Calculated properties

bare Ru(0001) slab, reaction [C4H9S]* + TiCl4 → Cl* + [C4H9S]TiCl3 at a full inhibitor layer of butanethiol (bound by BuSH → C4H9S* + ½ H2; 5.7 per nm²), less one molecule per cell,, 10 Pa gas pressure, 1.57 nm² cell
functional: transition-state theory on r²SCAN+rVV10
remark: not checked against measurements; each molecule is taken to wait as the bound ion; from a constrained structure, not a true saddle; the adsorbed precursor is ionized, so this holds only at about one per cell; the products lie above the transition state; the top may be a constrained point on the way into the layer; with estimated vibrations
log10 of the prefactor of the reaction from the adsorbed state in s⁻¹ (250 °C): 12.1
log10 of the rate constant of the reaction from the adsorbed state in s⁻¹ (250 °C): 4.5

bare W(110) slab, reaction [S]* + Ta(NtBu)(NMe2)3 → NMe2* + [S]Ta(NtBu)(NMe2)2 (Ta(NtBu)(NMe2)3 = (tert-butylimido)tris(dimethylamido)tantalum) at a full inhibitor layer of butanethiol (bound by BuSH → C4H9* + S* + ½ H2; 2.7 per nm²), less one molecule per cell,, 10 Pa gas pressure, 1.48 nm² cell
functional: transition-state theory on r²SCAN+rVV10
remark: not checked against measurements; with estimated vibrations
log10 of the prefactor of the reaction from the adsorbed state in s⁻¹ (250 °C): 13.1
log10 of the rate constant of the reaction from the adsorbed state in s⁻¹ (250 °C): 7.2

amorphous Si3N4 film surface with NH2 and NH site densities of 4.3 and 4.3 nm⁻², respectively, reaction [C2H3O2]* + WCl5 → Cl* + [C2H3O2]WCl4 at a full inhibitor layer of acetic acid (bound by AcOH + NH2* → C2H3O2* + NH3; 4.3 per nm²), less one molecule per cell,, 10 Pa gas pressure, 1.16 nm² cell
functional: transition-state theory on r²SCAN+rVV10
remark: not checked against measurements; its edge-sharing tetrahedra may be unusually reactive; one patch of a glass that a learned potential made; the slab has a lower form; with estimated vibrations
log10 of the prefactor of the reaction from the adsorbed state in s⁻¹ (400 °C): 13.2
log10 of the rate constant of the reaction from the adsorbed state in s⁻¹ (400 °C): -3.3

amorphous TiO2 with 4.1×10¹⁴ OH/cm², reaction O-[C6H11]* + Hf(NMe2)4 → O-Hf(NMe2)3* + [C6H11]NMe2 (Hf(NMe2)4 = tetrakis(dimethylamido)hafnium) at a full inhibitor layer of 3-hexyne (bound by hexyne + H* → C6H11*; 2.7 per nm²), less one molecule per cell,, 10 Pa gas pressure, 1.46 nm² cell
functional: transition-state theory on r²SCAN+rVV10
remark: not checked against measurements; one patch of a glass that a learned potential made; with estimated vibrations
log10 of the prefactor of the reaction from the adsorbed state in s⁻¹ (250 °C): 9.4
log10 of the rate constant of the reaction from the adsorbed state in s⁻¹ (250 °C): 4.8

amorphous Al2O3 with 7.2×10¹⁴ OH/cm², reaction O-H* + HfCp2Me2 → O-Hf(C5H5)Me2* + CpH (HfCp2Me2 = bis(cyclopentadienyl)dimethylhafnium), 10 Pa gas pressure, 1.11 nm² cell
functional: transition-state theory on r²SCAN+rVV10
remark: this method missed its lab check on sticking probabilities; a lower path may exist; includes a surface proton's move; one patch of a glass that a learned potential made; the slab has a lower form; with estimated vibrations
log10 of the prefactor of the reaction from the adsorbed state in s⁻¹ (250 °C): 13.0
log10 of the rate constant of the reaction from the adsorbed state in s⁻¹ (250 °C): 6.1

pristine TiN(100), reaction [C5H7O2]* + MoOF4 → F* + [C5H7O2]MoOF3* at a full inhibitor layer of acetylacetone (enol) (bound by Hacac → C5H7O2* + ½ H2; 3.4 per nm²), 10 Pa gas pressure, 1.78 nm² cell
functional: transition-state theory on r²SCAN+rVV10
remark: not checked against measurements; each molecule is taken to wait as the bound ion; its electronic state is in doubt; the adsorbed precursor is ionized, so this holds only at about one per cell; with estimated vibrations
log10 of the prefactor of the reaction from the adsorbed state in s⁻¹ (400 °C): 10.8
log10 of the rate constant of the reaction from the adsorbed state in s⁻¹ (400 °C): 0.0

bare Mo(110), reaction AlEt3 → AlEt2* + Et* (AlEt3 = triethylaluminium) at a full inhibitor layer of butanethiol (bound by BuSH → C4H9S* + ½ H2; 5.9 per nm²), 1.54 nm² cell, gas at 10 Pa
functional: transition-state theory on r²SCAN+rVV10
remark: not checked against measurements; a higher saddle may lie on the way; an unconfirmed saddle; the inhibitors move aside, over an unknown barrier; with estimated vibrations
log10 of the prefactor of the reaction from the adsorbed state in s⁻¹ (250 °C): 10.7
log10 of the rate constant of the reaction from the adsorbed state in s⁻¹ (250 °C): -18.5

amorphous HfO2 with 6.7×10¹⁴ OH/cm², reaction [C6H6N]* + Ru(tmm)(CO)3 → [C6H6N]Ru(tmm)(CO)2* + CO (Ru(tmm)(CO)3 = tricarbonyl(trimethylenemethane)ruthenium) at a full inhibitor layer of aniline (bound by aniline + OH* → C6H6N* + H2O; 4.2 per nm²), less one molecule per cell,, 10 Pa gas pressure, 1.19 nm² cell
functional: transition-state theory on r²SCAN+rVV10
remark: not checked against measurements; from a constrained structure, not a true saddle; one patch of a glass that a learned potential made; with estimated vibrations
log10 of the prefactor of the reaction from the adsorbed state in s⁻¹ (250 °C): 13.2
log10 of the rate constant of the reaction from the adsorbed state in s⁻¹ (250 °C): -10.9

OH-covered Cu2O(100) (5.6 bridging OH per nm²), a model for native Cu oxide, reaction O-[C3H9Si]* + MoCl5 → O-MoCl4* + [C3H9Si]Cl at a full inhibitor layer of (dimethylamino)trimethylsilane (bound by SiMe3(NMe2) + H* → SiC3H9* + C2H7N; 2.8 per nm²), less one molecule per cell,, 10 Pa gas pressure, 1.43 nm² cell
functional: transition-state theory on r²SCAN+rVV10
remark: not checked against measurements; an unconfirmed saddle; with estimated vibrations
log10 of the prefactor of the reaction from the adsorbed state in s⁻¹ (400 °C): 12.9
log10 of the rate constant of the reaction from the adsorbed state in s⁻¹ (400 °C): -5.2

bare Cu(111), reaction HexSH → SH* + C6H13* (HexSH = hexanethiol), 0.88 nm² cell, gas at 10 Pa
functional: transition-state theory on r²SCAN+rVV10
remark: this method missed its lab check on sticking probabilities; crowded by its periodic images; with estimated vibrations
log10 of the prefactor of the reaction from the adsorbed state in s⁻¹ (250 °C): 13.3
log10 of the rate constant of the reaction from the adsorbed state in s⁻¹ (250 °C): 4.8

methylated amorphous SiO2 (a model of SiOCH), with 2.8 Si-CH3 and 1.4 OH per nm², reaction [C2H3O2]* + Ru(dmpd)2 → dmpd* + [C2H3O2]Ru(dmpd) (Ru(dmpd)2 = bis(2,4-dimethylpentadienyl)ruthenium) at a full inhibitor layer of acetic acid (bound by AcOH + OH* → C2H3O2* + H2O; 0.7 per nm²), 1.45 nm² cell, gas at 10 Pa
functional: transition-state theory on r²SCAN+rVV10
remark: not checked against measurements; a higher saddle may lie on the way; a spectator ligand has slipped on or left its metal; from a constrained structure, not a true saddle; one patch of a glass that a learned potential made; the slab may have a lower form; with estimated vibrations
log10 of the prefactor of the reaction from the adsorbed state in s⁻¹ (250 °C): 14.4
log10 of the rate constant of the reaction from the adsorbed state in s⁻¹ (250 °C): -20.9

amorphous MoO3 with 4.1 OH per nm² (a model of molybdenum's native oxide), carrying the product of Mo(CO)6 → Mo(CO)5* + CO, reaction Mo(CO)5* + H2 → Mo(CO)4(H2)* + CO, 10 Pa gas pressure, 1.46 nm² cell
functional: transition-state theory on r²SCAN+rVV10
remark: not checked against measurements; from a constrained structure, not a true saddle; one patch of a glass that a learned potential made; the precursor's own reaction is doubtful; with estimated vibrations
log10 of the prefactor of the reaction from the adsorbed state in s⁻¹ (250 °C): 12.3
log10 of the rate constant of the reaction from the adsorbed state in s⁻¹ (250 °C): -1.6

bare Co(0001) slab, reaction MoCp2H2 → C10H11Mo* + H* (by C-H scission; MoCp2H2 = bis(cyclopentadienyl)dihydridomolybdenum), 10 Pa gas pressure, 0.84 nm² cell
functional: transition-state theory on r²SCAN+rVV10
remark: this method missed its lab check on sticking probabilities; a higher saddle may lie on the way; crowded by its periodic images; the adsorbed molecule has a nearly broken bond; with estimated vibrations
log10 of the prefactor of the reaction from the adsorbed state in s⁻¹ (250 °C): 12.9
log10 of the rate constant of the reaction from the adsorbed state in s⁻¹ (250 °C): 9.9

amorphous Ta2O5 with 4.7×10¹⁴ OH/cm², reaction O-H* + Ru(EtCp)2 → O-Ru(EtCp)* + EtCpH (Ru(EtCp)2 = bis(ethylcyclopentadienyl)ruthenium) at a full inhibitor layer of (dimethylamino)trimethylsilane (bound by SiMe3(NMe2) + H* → SiC3H9* + C2H7N; 3.9 per nm²), 10 Pa gas pressure, 1.27 nm² cell
functional: transition-state theory on r²SCAN+rVV10
remark: not checked against measurements; crowded by its periodic images; from a constrained structure, not a true saddle; one patch of a glass that a learned potential made; the slab has a lower form; with estimated vibrations
log10 of the prefactor of the reaction from the adsorbed state in s⁻¹ (250 °C): 12.0
log10 of the rate constant of the reaction from the adsorbed state in s⁻¹ (250 °C): -53.5

W native oxide, modeled as a-WO3 with 4.1 OH/nm², reaction O-H* + MoO2Br2 → O-MoOBr2(OH)*, 10 Pa gas pressure, 1.46 nm² cell
functional: transition-state theory on r²SCAN+rVV10
remark: this method missed its lab check on sticking probabilities; a lower path may exist; one patch of a glass that a learned potential made; with estimated vibrations
log10 of the prefactor of the reaction from the adsorbed state in s⁻¹ (250 °C): 12.1
log10 of the rate constant of the reaction from the adsorbed state in s⁻¹ (250 °C): 8.2

disordered RuO2/Ru(0001) with 3.8 OH nm⁻², a stand-in for ruthenium's native oxide, reaction O-H* + RuO4 → O* and (RuO4·H)*, 10 Pa gas pressure, 1.57 nm² cell
functional: transition-state theory on r²SCAN+rVV10
remark: this method missed its lab check on sticking probabilities; a structure isn't fully relaxed; includes a rearrangement of the surface; its electronic state is in doubt; one patch of a glass that a learned potential made; other bonds change too; with estimated vibrations
log10 of the prefactor of the reaction from the adsorbed state in s⁻¹ (250 °C): 13.0
log10 of the rate constant of the reaction from the adsorbed state in s⁻¹ (250 °C): 4.6